Simulation summary

formula  system  method  vibrational zero-point energy [eV]
gaseous Hf(SiH3)(NMe2)3  name: tris(dimethylamido)(silyl)hafnium  ωB97X-D3(BJ)  7.349
gaseous La(NEtMe)2(OH)⁻  doublet, anion of: bis(ethylmethylamido)(hydroxo)lanthanum  ωB97X-D3(BJ)  6.227
gaseous AsMe2(OtBu)⁺  doublet, cation of: (tert-butoxy)dimethylarsine  ωB97X-D3(BJ)  5.485
gaseous LaCl2(OSiMe3)⁺  doublet, cation of: dichloro(trimethylsiloxo)lanthanum  ωB97X-D3(BJ)  3.136